Formula	Symmetry	Functional	Formation energy from the elements [eV per atom]
Cs2 Se4 Tl1 V1	I-42m	PBEsol	-0.9